DFT results

hexagonal Ga3PdSc2 (P63/mmc, #194), neutral V_Sc, supercell of 36 atoms by r²SCAN → average outward displacement of the defect's nearest neighbors -0.025 Å, largest atomic shift in the host crystal 0.266 Å
Be2SSe (I-42d), As substituting for S, 1 in 8 by LDA (remark: doubtful) → cell spin magnetic moment 0.333 μ_B, maximum site-projected spin moment 0.074 μ_B
Sc3CoCu2 (Cmmm) by HSE12s → density of states within about 0.2 eV of the Fermi energy 0.669 states/eV per atom, electron spin polarization in an energy window around EF -13.74 %, maximum site-projected spin moment 1.754 μ_B
orthorhombic HgTl2Se2 (Pbam, #55) by rev-vdW-DF2 → reciprocal of the direction-averaged inverse hole effective mass 1.724 m₀
(10-10) hexagonal V3Ag2S6Se surface (P-62m, #189), film thickness 14.1 Å by PBEsol → workfunction 4.71 eV
rhombohedral Ir4Zr3 (R-3, #148), Pt_Ir (14-fold site), 1/16 substitution by r²SCAN → length of lattice vector a 12.31 Å, c-axis length 5.577 Å, average bond length at the dopant site (14 nearest neighbors) 2.997 Å, change in cell volume per atom 0.185 %
tetragonal Al5CoHf (P4/mmm, #123), neutral V_Al (11-fold site), supercell of 28 atoms by r²SCAN → average outward displacement of the defect's nearest neighbors -0.043 Å, largest atomic shift in the host crystal 0.301 Å
hexagonal Zr6TeSe5 (P-62m, #189) by r²SCAN → density of states within about 0.4 eV of the Fermi energy 0.395 states/eV per atom, G_VRH 68.08 GPa, E_VRH 171.3 GPa, E_mix (ref. ZrTe and ZrSe, both P63/mmc) 23.05 meV per atom, Poisson's ratio (Hill) 0.258, polycrystalline longitudinal sound velocity 5.402 km/s